{"compound": "Cs₈Co₂S₆Br₃", "space_group": "P1", "method": "r2SCAN+rVV10", "calculated direct gap E_g^dir [eV]": 0.63}
{"compound": "SrLa₂Sc₂O₇", "space_group": "I4/mmm", "method": "PBE0", "calculated direct gap E_g^dir [eV]": 5.84, "ρ [g cm⁻³]": 5.55, "decomposition energy (negative if stable) [meV/atom]": 44}